DFT results

Task: estimate the r2SCAN result for V at the coincidence interface of Mo(110) with Ti-terminated TiN(111) (most stable site, one solute atom per 0.98 nm², matched at 14:13 surface cells, rotated by 0.8°, TiN strained by 0.2% and -2.7%) (remark: an idealized interface, with no sites tried inside the TiN).
Answer: nearest Mo neighbour distance from the V solute 2.64 Å, V solute charge from Bader analysis 0.75 e, Hirshfeld spin moment of the V solute 0.00 μB and vanadium solute atomic volume from Voronoi analysis 15.3 Å^3